DFT-PBEsol gives one Ta adatom on the Cu(100) surface biaxially compressed by 1.5% (remark: the same calculation in r2SCAN+rVV10 missed its lab check on metal adatoms; functionals disagree on its spin) an atomic adsorption energy with respect to the isolated atom (negative means binding) of -5.256 eV.